[MS-PBEl] In2PdY6 (P-62m): electronic DOS in a window of about ±0.4 eV centered on the Fermi energy = 1.345 states/eV per atom
[DFT-r2SCAN] CoPt4 (I4/mmm), Fe substituting for Co, 1 in 5: electronic DOS in a window of about ±0.4 eV centered on the Fermi energy = 1.020 states/eV per atom, spin polarization P close to the Fermi level = -18.52 %, net magnetic moment of the simulation cell (spin only) = 16.96 Bohr magnetons, largest local magnetic moment (spin contribution) = 3.433 Bohr magnetons
[DFT-r2SCAN] Co7Fe8Re (I4/mmm), close pair: electronic DOS in a window of about ±0.4 eV centered on the Fermi energy = 0.454 states/eV per atom, spin polarization P close to the Fermi level = -26.19 %, net magnetic moment of the simulation cell (spin only) = 73.59 Bohr magnetons, largest local magnetic moment (spin contribution) = 3.152 Bohr magnetons
[DFT-r2SCAN] W (Pm-3n), substitutional arsenic dopant (As_{W}) (14-fold site), 1 in 32: electronic DOS in a window of about ±0.4 eV centered on the Fermi energy = 0.429 states/eV per atom
[DFT-r2SCAN] Au3GaSr (P4/nmm): electronic DOS in a window of about ±0.4 eV centered on the Fermi energy = 0.309 states/eV per atom
[BEEF-vdW] Ca2CuGe3Pt4 (P-4m2): electronic DOS in a window of about ±0.4 eV centered on the Fermi energy = 0.489 states/eV per atom
[AM05] AsCTi2 (P6_3/mmc): electronic DOS in a window of about ±0.4 eV centered on the Fermi energy = 0.529 states/eV per atom
[DFT-PBEsol] Cu3SbTe4 (I-42m), neutral copper vacancy (V_{Cu}) (site 1 of 2), 40-atom cell: electronic DOS in a window of about ±0.4 eV centered on the Fermi energy = 0.431 states/eV per atom
[DFT-HSE06] BaHO2V (P4/mmm), neutral barium vacancy (Vac_{Ba}), 30-atom cell: electronic DOS in a window of about ±0.4 eV centered on the Fermi energy = 0.056 states/eV per atom, spin polarization P close to the Fermi level = 100 %, net magnetic moment of the simulation cell (spin only) = 10 Bohr magnetons, largest local magnetic moment (spin contribution) = 1.503 Bohr magnetons
[DFT (LDA)] In5Zn2Zr4 (P2/m), substitutional mercury impurity at the zinc site (Hg_{Zn}), 25% Hg: electronic DOS in a window of about ±0.4 eV centered on the Fermi energy = 0.514 states/eV per atom
[r2SCAN+rVV10] AsS2SiY4 (P2/m), substitutional germanium impurity at the silicon site (Ge_{Si}), 1 in 4 (remark: doubtful): electronic DOS in a window of about ±0.4 eV centered on the Fermi energy = 0.212 states/eV per atom
[rVV10] MoN3W2 (P-6m2): electronic DOS in a window of about ±0.4 eV centered on the Fermi energy = 0.531 states/eV per atom
[DFT-PBEsol] As2AuF12 (P-1), substitutional chlorine impurity at the fluorine site (Cl_{F}) (site 5 of 6), 1 in 24: electronic DOS in a window of about ±0.4 eV centered on the Fermi energy = 0.165 states/eV per atom
[DFT-PBEsol] N6TiZr5 (C2/m), substitutional niobium impurity at the zirconium site (Nb_{Zr}) (site 1 of 3), 1 in 15: electronic DOS in a window of about ±0.4 eV centered on the Fermi energy = 0.374 states/eV per atom
[r2SCAN+SOC] AuSe5Y6 (C2/m): electronic DOS in a window of about ±0.4 eV centered on the Fermi energy = 0.349 states/eV per atom
[DFT-r2SCAN] Ba3Bi2In2Sb2 (Cm): electronic DOS in a window of about ±0.4 eV centered on the Fermi energy = 0.193 states/eV per atom, mixing energy relative to Ba3In2Bi4 and Ba3In2Sb4 in the C2/m structure = 2.287 meV atom⁻¹